Simulation summary

Mo2Ir3Co3 (space group P-6m2), Rh substituting for Co, 1 in 9 / DFT-PBEsol / mean density of states in a window of roughly ±0.4 eV centred on EF 0.794 states/eV per atom / near-EF spin polarization 3.49 % / M_tot per cell 4.157 Bohr magnetons / largest local magnetic moment (spin contribution) 0.645 Bohr magnetons